Calculated properties

1. gaseous WOF4(NHMe2)⁻, doublet, anion of: (dimethylamine)tetrafluorooxotungsten: ωB97X-D3(BJ) Hirshfeld partial charge on tungsten 0.60 e, Hirshfeld partial charge on oxygen -0.40 e, least positive fluorine partial atomic charge (Hirshfeld) -0.32 e, highest Hirshfeld charge on any F atom -0.30 e, Hirshfeld charge on the dimethylamine ligand 0.04 e, Hirshfeld Nα − Nβ for the W atom 0.83
2. gaseous WF2Cl, name: chlorodifluorotungsten: ωB97X-D3(BJ) Hirshfeld partial charge on tungsten 0.60 e, partial charge per F atom (Hirshfeld) -0.22 e, Hirshfeld partial charge on chlorine -0.16 e, Hirshfeld Nα − Nβ for the W atom 2.70, spin population (Hirshfeld) of each fluorine atom 0.09, Hirshfeld Nα − Nβ for the Cl atom 0.12
3. gaseous WF3(NH2)⁻, doublet, anion of: amidotrifluorotungsten: ωB97X-D3(BJ) Hirshfeld partial charge on tungsten 0.16 e, least positive fluorine partial atomic charge (Hirshfeld) -0.32 e, highest Hirshfeld charge on any F atom -0.31 e, sum of Hirshfeld atomic charges in the amido ligand -0.20 e, Hirshfeld Nα − Nβ for the W atom 0.83, lowest Hirshfeld spin population (Nα − Nβ) on one F atom 0.02
4. gaseous WCl5(SMe), name: pentachloro(methanethiolato)tungsten: ωB97X-D3(BJ) Hirshfeld partial charge on tungsten 0.52 e, least positive chlorine partial atomic charge (Hirshfeld) -0.13 e, highest Hirshfeld charge on any Cl atom -0.07 e, Hirshfeld charge on the methanethiolato ligand 0.03 e
5. gaseous WFCl2, name: dichlorofluorotungsten: ωB97X-D3(BJ) Hirshfeld partial charge on tungsten 0.51 e, Hirshfeld partial charge on fluorine -0.21 e, partial charge per Cl atom (Hirshfeld) -0.15 e, Hirshfeld Nα − Nβ for the W atom 2.67, Hirshfeld Nα − Nβ for the F atom 0.09, spin population (Hirshfeld) of each chlorine atom 0.12
6. gaseous WCl(NH2)⁺, quartet, cation of: amidochlorotungsten: ωB97X-D3(BJ) Hirshfeld partial charge on tungsten 0.82 e, Hirshfeld partial charge on chlorine 0.03 e, sum of Hirshfeld atomic charges in the amido ligand 0.16 e, Hirshfeld Nα − Nβ for the W atom 2.92, Hirshfeld Nα − Nβ for the Cl atom 0.08, spin population of the amido fragment from Hirshfeld analysis 0.00
7. gaseous W(CO)4(PF3)⁻, doublet, anion of: tetracarbonyl(trifluorophosphine)tungsten: ωB97X-D3(BJ) Hirshfeld partial charge on tungsten -0.12 e, Hirshfeld charge per carbonyl ligand -0.17 e, Hirshfeld (stockholder) charge on the trifluorophosphane ligand -0.20 e, Hirshfeld Nα − Nβ for the W atom 0.39, Hirshfeld spin population on each CO ligand 0.16, Hirshfeld spin population on the trifluorophosphine ligand -0.03
8. gaseous WOCl4⁻, doublet, anion of: tetrachlorooxotungsten: ωB97X-D3(BJ) Hirshfeld partial charge on tungsten 0.49 e, Hirshfeld partial charge on oxygen -0.31 e, partial charge per Cl atom (Hirshfeld) -0.29 e, Hirshfeld Nα − Nβ for the W atom 0.81, Hirshfeld Nα − Nβ for the O atom -0.03, spin population (Hirshfeld) of each chlorine atom 0.06
9. gaseous WS2⁺, doublet, cation of: tungsten disulfide: ωB97X-D3(BJ) Hirshfeld partial charge on tungsten 0.83 e, partial charge per S atom (Hirshfeld) 0.09 e, Hirshfeld Nα − Nβ for the W atom 1.18, spin population (Hirshfeld) of each sulfur atom -0.09
10. gaseous W(vinyl)F5, name: pentafluoro(vinyl)tungsten: ωB97X-D3(BJ) Hirshfeld partial charge on tungsten 0.93 e, vinyl ligand charge (Hirshfeld) -0.07 e, least positive fluorine partial atomic charge (Hirshfeld) -0.20 e, highest Hirshfeld charge on any F atom -0.17 e
11. gaseous W(tBu)Cl5, name: (tert-butyl)pentachlorotungsten: ωB97X-D3(BJ) Hirshfeld partial charge on tungsten 0.55 e, t-butyl Hirshfeld charge -0.01 e, least positive chlorine partial atomic charge (Hirshfeld) -0.16 e, highest Hirshfeld charge on any Cl atom -0.06 e
12. gaseous WI3, name: tungsten triiodide: ωB97X-D3(BJ) Hirshfeld partial charge on tungsten 0.21 e, partial charge per I atom (Hirshfeld) -0.07 e, Hirshfeld Nα − Nβ for the W atom 2.67, spin population (Hirshfeld) of each iodine atom 0.11
13. gaseous W(CO)(PH3)⁻, doublet, anion of: carbonyl(phosphine)tungsten: ωB97X-D3(BJ) Hirshfeld partial charge on tungsten -0.43 e, net Hirshfeld charge on coordinated CO -0.48 e, Hirshfeld fragment charge q(phosphine) -0.09 e, Hirshfeld Nα − Nβ for the W atom 0.85, integrated spin density on the CO ligand (Hirshfeld partitioning) 0.03, Hirshfeld spin on the phosphine ligand 0.11
14. gaseous WOF2⁺, doublet, cation of: difluorooxotungsten: ωB97X-D3(BJ) Hirshfeld partial charge on tungsten 1.30 e, Hirshfeld partial charge on oxygen -0.14 e, partial charge per F atom (Hirshfeld) -0.08 e, Hirshfeld Nα − Nβ for the W atom 0.98, Hirshfeld Nα − Nβ for the O atom -0.01, spin population (Hirshfeld) of each fluorine atom 0.02
15. gaseous WH2Cl⁻, quintet, anion of: chlorodihydridotungsten: ωB97X-D3(BJ) Hirshfeld partial charge on tungsten -0.16 e, partial charge per H atom (Hirshfeld) -0.21 e, Hirshfeld partial charge on chlorine -0.42 e, Hirshfeld Nα − Nβ for the W atom 3.75, spin population (Hirshfeld) of each hydrogen atom 0.07, Hirshfeld Nα − Nβ for the Cl atom 0.12
16. gaseous WCl4⁺, doublet, cation of: tungsten tetrachloride: ωB97X-D3(BJ) Hirshfeld partial charge on tungsten 0.66 e, partial charge per Cl atom (Hirshfeld) 0.08 e, Hirshfeld Nα − Nβ for the W atom 0.71, spin population (Hirshfeld) of each chlorine atom 0.07
17. gaseous WF(NH2)⁻, quartet, anion of: amidofluorotungsten: ωB97X-D3(BJ) Hirshfeld partial charge on tungsten -0.33 e, Hirshfeld partial charge on fluorine -0.37 e, sum of Hirshfeld atomic charges in the amido ligand -0.30 e, Hirshfeld Nα − Nβ for the W atom 2.88, Hirshfeld Nα − Nβ for the F atom 0.06, spin population of the amido fragment from Hirshfeld analysis 0.07
18. gaseous WOCl4(C2H4), name: tetrachloro(ethylene)oxotungsten: ωB97X-D3(BJ) Hirshfeld partial charge on tungsten 0.67 e, Hirshfeld partial charge on oxygen -0.22 e, partial charge per Cl atom (Hirshfeld) -0.12 e, q_Hirshfeld(C2H4) 0.03 e
19. gaseous W(iPr)Cl5⁺, doublet, rearranged, cation of: pentachloro(isopropyl)tungsten: ωB97X-D3(BJ) Hirshfeld partial charge on tungsten 0.55 e, least positive chlorine partial atomic charge (Hirshfeld) 0.01 e, highest Hirshfeld charge on any Cl atom 0.09 e, Hirshfeld Nα − Nβ for the W atom 0.74, lowest Hirshfeld spin population (Nα − Nβ) on one Cl atom 0.01, highest Cl Hirshfeld spin population 0.10
20. gaseous WCp(CO)(NO)⁻, doublet, anion of: carbonyl(cyclopentadienyl)(nitrosyl)tungsten: ωB97X-D3(BJ) Hirshfeld partial charge on tungsten 0.12 e, charge on the Cp moiety from Hirshfeld population analysis -0.30 e, net Hirshfeld charge on coordinated CO -0.33 e, Hirshfeld charge on the nitrosyl ligand -0.49 e, Hirshfeld Nα − Nβ for the W atom 0.92, Hirshfeld spin density on the cyclopentadienyl ligand 0.15
21. gaseous W(CF3)Cl5⁺, doublet, cation of: pentachloro(trifluoromethyl)tungsten: ωB97X-D3(BJ) Hirshfeld partial charge on tungsten 0.59 e, Hirshfeld charge q(CF₃) 0.18 e, least positive chlorine partial atomic charge (Hirshfeld) 0.02 e, highest Hirshfeld charge on any Cl atom 0.13 e, Hirshfeld Nα − Nβ for the W atom 0.10, spin population on CF₃ (Hirshfeld) 0.77
22. gaseous WCl5(C2H4)⁺, singlet, cation of: pentachloro(ethylene)tungsten: ωB97X-D3(BJ) Hirshfeld partial charge on tungsten 0.63 e, least positive chlorine partial atomic charge (Hirshfeld) 0.02 e, highest Hirshfeld charge on any Cl atom 0.10 e, q_Hirshfeld(C2H4) 0.20 e
23. gaseous WOCl4(NCMe)⁺, doublet, cation of: (acetonitrile)tetrachlorooxotungsten: ωB97X-D3(BJ) Hirshfeld partial charge on tungsten 0.68 e, Hirshfeld partial charge on oxygen -0.18 e, least positive chlorine partial atomic charge (Hirshfeld) 0.02 e, highest Hirshfeld charge on any Cl atom 0.09 e, Hirshfeld charge on the acetonitrile ligand 0.28 e, Hirshfeld Nα − Nβ for the W atom 0.01
24. gaseous WBr, name: tungsten monobromide: ωB97X-D3(BJ) Hirshfeld partial charge on tungsten 0.21 e, Hirshfeld partial charge on bromine -0.21 e, Hirshfeld Nα − Nβ for the W atom 4.83, Hirshfeld Nα − Nβ for the Br atom 0.17
25. gaseous W(CO)3(NH3), name: amminetricarbonyltungsten: ωB97X-D3(BJ) Hirshfeld partial charge on tungsten 0.23 e, lowest CO ligand charge (Hirshfeld) -0.19 e, most positive Hirshfeld fragment charge of any coordinated CO -0.17 e, Hirshfeld ligand charge q(NH₃) 0.33 e
26. gaseous W(NMe2)⁻, quintet, anion of: (dimethylamido)tungsten: ωB97X-D3(BJ) Hirshfeld partial charge on tungsten -0.59 e, Hirshfeld group charge q(NMe₂) -0.41 e, Hirshfeld Nα − Nβ for the W atom 3.85, integrated spin density on the dimethylamido moiety (Hirshfeld partitioning) 0.15
27. gaseous WH2⁺, sextet, rearranged, cation of: tungsten dihydride: ωB97X-D3(BJ) Hirshfeld partial charge on tungsten 0.77 e, partial charge per H atom (Hirshfeld) 0.11 e, Hirshfeld Nα − Nβ for the W atom 4.83, spin population (Hirshfeld) of each hydrogen atom 0.08
28. gaseous WCl5(NH2), name: amidopentachlorotungsten: ωB97X-D3(BJ) Hirshfeld partial charge on tungsten 0.59 e, least positive chlorine partial atomic charge (Hirshfeld) -0.14 e, highest Hirshfeld charge on any Cl atom -0.09 e, sum of Hirshfeld atomic charges in the amido ligand 0.03 e
29. gaseous W(NH3)⁺, sextet, cation of: amminetungsten: ωB97X-D3(BJ) Hirshfeld partial charge on tungsten 0.57 e, Hirshfeld ligand charge q(NH₃) 0.43 e, Hirshfeld Nα − Nβ for the W atom 4.87, Hirshfeld spin on the ammonia ligand 0.13
30. gaseous WCp(CO)(NO), name: carbonyl(cyclopentadienyl)(nitrosyl)tungsten: ωB97X-D3(BJ) (remark: a ground state's spin is unsure) Hirshfeld partial charge on tungsten 0.32 e, charge on the Cp moiety from Hirshfeld population analysis 0.06 e, net Hirshfeld charge on coordinated CO -0.12 e, Hirshfeld charge on the nitrosyl ligand -0.26 e
31. gaseous W(tBu)Cl5⁺, doublet, rearranged, cation of: (tert-butyl)pentachlorotungsten: ωB97X-D3(BJ) Hirshfeld partial charge on tungsten 0.55 e, least positive chlorine partial atomic charge (Hirshfeld) -0.01 e, highest Hirshfeld charge on any Cl atom 0.07 e, Hirshfeld Nα − Nβ for the W atom 0.74, lowest Hirshfeld spin population (Nα − Nβ) on one Cl atom 0.01, highest Cl Hirshfeld spin population 0.10
32. gaseous WO⁻, quartet, anion of: tungsten monoxide: ωB97X-D3(BJ) Hirshfeld partial charge on tungsten -0.54 e, Hirshfeld partial charge on oxygen -0.46 e, Hirshfeld Nα − Nβ for the W atom 2.98, Hirshfeld Nα − Nβ for the O atom 0.02